DFT results

r2SCAN+rVV10 run on Mg/Ge co-substituted GaN in the layered hexagonal phase, kept flat, with cation-site fractions of 4.17% and 4.17%, respectively, stress-free, one quasi-random Ga44Mg2Ge2N48 cell finished: Q_Bader(Ga), mean = 1.71 e, Q_Bader(Mg), mean = 1.71 e, Q_Bader(Ge), mean = 2.11 e, Q_Bader(N), mean = -1.72 e